Computed values

DFT-r2SCAN predicts that tetragonal Sn$_4$Th (space group P4/mmm, tetragonal) has a net moment of 0.00 μB/atom. DFT-r2SCAN gives cubic As$_6$Ru$_7$Ti$_4$ (space group Im-3m, cubic) (remark: the magnetic order is undecided) a net moment of 0.00 μB/atom. DFT-r2SCAN gives tetragonal Be$_2$Cu (space group I4/mmm, tetragonal) a net moment of 0.00 μB/atom. HSEsol predicts that triclinic ordered Hg$_{0.5}$Cd$_{1.5}$InAsS$_2$ (space group P1, triclinic) has a net moment of 0.00 μB/atom. rev-vdW-DF2 predicts that rhombohedral BaIn$_2$Se$_2$ (space group R-3m, rhombohedral) has a net moment of 0.00 μB/atom. r²SCAN+D4 predicts that trigonal Ag$_2$Li$_4$Te$_3$ (space group P-3m1, trigonal) has a net moment of 0.00 μB/atom. DFT-r2SCAN predicts that cubic Ru$_2$Y (space group Fd-3m, cubic) (remark: the magnetic order is undecided) has a net moment of 0.11 μB/atom. DFT-r2SCAN predicts that tetragonal As$_2$La$_4$NdO$_6$P$_2$Ru$_4$ (space group I4mm, tetragonal) (remark: 4f moments left out) has a net moment of 0.00 μB/atom. DFT-r2SCAN predicts that tetragonal Re$_3$TaTi$_2$ (space group P4/mmm, tetragonal) has a net moment of 0.00 μB/atom. DFT-r2SCAN predicts that hexagonal Al$_3$Hf$_3$Ti (space group P6mm, hexagonal) has a net moment of 0.00 μB/atom. DFT-r2SCAN gives monoclinic AuCsP (space group C2/m, monoclinic) a net moment of 0.00 μB/atom. r²SCANh predicts that trigonal LaO$_6$TaTi (space group P312, trigonal) has a net moment of 0.00 μB/atom. DFT-r2SCAN predicts that cubic AgK (space group Pm-3m, cubic) has a net moment of 0.00 μB/atom. r²SCAN+rVV10 gives cubic BeSe$_4$Zn$_3$ (space group P-43m, cubic) a net moment of 0.00 μB/atom. DFT-HSE06 predicts that tetragonal AlSbO$_4$ (aluminum antimonate) (space group I4$_1$md, tetragonal) has a net moment of 0.00 μB/atom. DFT-HSE06 gives rhombohedral In$_2$O$_6$SnSr (space group R3, rhombohedral) a net moment of 0.00 μB/atom. DFT-r2SCAN predicts that CuAu-I ordered In$_{0.5}$Ga$_{0.5}$As has a net moment of 0.00 μB/atom. DFT-r2SCAN gives ε-niobium nitride a net moment of 0.00 μB/atom. DFT-r2SCAN gives trigonal GeSi$_4$Sn (space group P-3m1, trigonal) a net moment of 0.00 μB/atom. DFT-r2SCAN gives Ti2SiN (space group R-3m) a net moment of 0.00 μB/atom. r²SCAN+rVV10 gives monoclinic GeI$_2$Sr$_2$ (space group P2$_1$/m, monoclinic) a net moment of 0.00 μB/atom. rev-vdW-DF2 predicts that rhombohedral IPSb$_2$Te (space group R3m, rhombohedral) has a net moment of 0.00 μB/atom. r²SCAN+rVV10 gives orthorhombic FeP$_3$Ru$_2$Ti$_3$ (space group Amm2, orthorhombic) (remark: the magnetic order is undecided) a net moment of 0.20 μB/atom. DFT-r2SCAN gives MnFeNi2B4 (space group Pmm2) a net moment of 0.56 μB/atom. DFT-r2SCAN predicts that Mg3BiN (space group P63/mmc) (remark: the magnetic order is undecided) has a net moment of 0.01 μB/atom. r²SCAN+U predicts that orthorhombic AlCuKO$_3$ (space group Pmma, orthorhombic) has a net moment of 0.00 μB/atom. rev-vdW-DF2 gives rhombohedral CaN$_2$O$_2$Zr$_2$ (space group R-3m, rhombohedral) a net moment of 0.00 μB/atom. DFT-r2SCAN predicts that tetragonal As$_4$SeY$_5$ (space group I4/m, tetragonal) has a net moment of 0.00 μB/atom. DFT-r2SCAN gives tetragonal BaMgPb (space group P4/nmm, tetragonal) a net moment of 0.00 μB/atom. r²SCAN+U gives Mg6MnO8 (space group Fm-3m) a net moment of 0.00 μB/atom. rev-vdW-DF2 gives orthorhombic F$_2$Sr$_2$Te$_5$ (space group Cmcm, orthorhombic) a net moment of 0.00 μB/atom. DFT-HSE06 gives tetragonal AlAsGe$_2$ (space group I-42d, tetragonal) a net moment of 0.00 μB/atom.